First-principles data

At the r2SCAN+D3(BJ) level, orthorhombic ordered Ba0.25Sr0.75O2 (#71) shows a CBM effective mass of 0.60 m₀.